Calculated properties

180° domain wall on the (11-20) plane in wurtzite BeO, (11-20) armchair IDB, εxx = εyy = -2% with z ∥ c by r²SCAN+rVV10 (remark: not checked against measurements; small changes of the gap are unreliable) -> calculated VBM–CBM gap (of a single domain, on the supercell's k-mesh) 8.84 eV, calculated VBM–CBM gap (with the walls, on the supercell's k-mesh) 8.86 eV, valence band maximum relative to that of a single domain -0.03 eV, conduction band offset relative to a single domain -0.01 eV
P42/nmc tetragonal Hf0.5Zr0.5O2, Sc on 6.25% of cation sites, compensating O vacancies on 1.56% of O sites, epitaxially strained to the (001) plane of the polar phase at -3% biaxial strain, in its own lowest-energy orientation, single Hf15Zr15Sc2O63 SQS by HSE06 on r²SCAN+rVV10 geometries (remark: not checked against measurements) -> calculated VBM–CBM gap (counting any defect levels) 5.52 eV